According to r²SCAN, Ti2VC3 in P-3m1, trigonal has a shear modulus of 211 GPa and a Young's modulus of 507 GPa. At the r²SCAN level, HfTa2C3 in P6_3/mcm, hexagonal shows a shear modulus of 193 GPa and a Young's modulus of 478 GPa.